First-principles data

trigonal HfZrNbN3 (space group P-3m1, trigonal) was studied in PET-OMAD-S (machine-learned potential), where its average volume per atom equals 11.2 Å3/atom.